Simulation summary

| compound | space group | method | surface formation energy [J m⁻²] |
|---|---|---|---|
| Cr2Zn(10-12) slab | P-3m1, trigonal | DFT-r2SCAN | 1.7 |
| Mn4Rh2Cu2N(100) slab | I4/mmm, tetragonal | DFT-r2SCAN | 1.7 |